DFT results

Calculations on Pt2Ni3Al5 (110) (No. 123) (6.3 Å thin film) with r2SCAN meta-GGA yield a work function Φ of 4.85 eV. Calculations on a (100) film of MgLa2Ga2 (about 8 Å thick (on the ordered crystal's own axes), with Si for the outermost Ga) with vdW-DF-cx yield a work function Φ of 2.69 eV. Calculations on CaNi2Ga (10-10) (No. 194) (10.6 Å thin film) with vdW-DF2 yield a work function Φ of 3.96 eV. Calculations on BaGa2Ge2 (010) (No. 63) (10.7 Å thin film) with HSEsol yield a work function Φ of 3.53 eV. With r2SCAN meta-GGA, we obtain for Mg2LaPt2 (100) (No. 139) (4.1 Å thin film) a work function Φ of 3.41 eV. Calculations on InTeS (001) (No. 63) (14.2 Å thin film) with mBEEF yield a work function Φ of 5.12 eV. With v2-sregTM, we obtain for the (110) surface of HfZrAg2 (P4mm) (9.7 Å film) a work function Φ of 4.28 eV. Calculations on a (001)-oriented film of Zr3NbBi (~11 Å thick, indexed on the ordered crystal's axes, outermost Bi replaced by Sb) with GGA-PBEsol yield a work function Φ of 4.27 eV. With AM05, we obtain for a (001)-oriented film of SrPd5Bi2 (approximately 12 Å thick, indexed in the unit cell of the ordered structure) a work function Φ of 4.01 eV. Calculations on the (11-20) surface of KPtF6 (R-3) (11.2 Å film) with N12 yield a work function Φ of 8.52 eV. Calculations on InAuNiSn (010) (No. 12) (8.3 Å thin film) with r2SCAN meta-GGA yield a work function Φ of 4.39 eV. With rev-vdW-DF2, we obtain for ScZrIn (10-10) (No. 194) (13.0 Å thin film) a work function Φ of 3.76 eV. With HISS, we obtain for Ba3LaS4 (110) (No. 13) (11.1 Å thin film) a work function Φ of 1.27 eV. Calculations on the (11-20) surface of BaLa2Co (P-3m1) (10.1 Å film) with HSE06 hybrid DFT yield a work function Φ of 2.60 eV. With r2SCAN+rVV10, we obtain for TiSi2-type TiGe2 (001) (10.9 Å thin film) a work function Φ of 4.17 eV. Calculations on a (110) film of Mg4Ag5Zn (about 9 Å thick) with HSE12s yield a work function Φ of 4.10 eV. With SCAN+rVV10, we obtain for the Ga_Te defect in a sheet of TeSe2 (1-in-16 replacement) a work function Φ of 5.83 eV. Calculations on the (010) surface of ZrTi4Mn (C2/m) (8.9 Å film) with DFT-LDA yield a work function Φ of 4.15 eV. Calculations on the (100) surface of La8AgSn2 (C2/m) (9.4 Å film) with r2SCAN meta-GGA yield a work function Φ of 3.03 eV. Calculations on a (100)-oriented film of CaRuP (approximately 12 Å thick, indexed in the unit cell of the ordered structure) with r2SCAN meta-GGA yield a work function Φ of 3.00 eV. With r2SCAN+rVV10, we obtain for Nb4NiInC2 (11-20) (No. 187) (7.8 Å thin film) a work function Φ of 3.65 eV. Calculations on an ultrathin sheet of Nb2WS6 (No. 12) (thickness 1 layer) with r2SCAN+rVV10+SOC yield a work function Φ of 5.68 eV. Calculations on La5AgIn4 (110) (No. 123) (7.8 Å thin film) with r2SCAN+SOC yield a work function Φ of 3.08 eV. With GGA-PBEsol, we obtain for YbPb (110) (No. 123) (10.0 Å thin film) a work function Φ of 3.21 eV.